Compound	Symmetry	Functional	Remark	Heat of formation [eV atom⁻¹]
PdNiCu3	C2/c	PBEsol	-	-0.02
HfZrN2	C2/m	PET-OMAD-S (machine-learned potential)	-	-1.97
TiCu3Al2	P63/mmc	optB88-vdW	doubtful: it includes the strain energy of another functional's geometry	-0.26
Ga3Al2SbN3As3	P31m	MACE-MPA-0 (machine-learned potential)	-	-0.15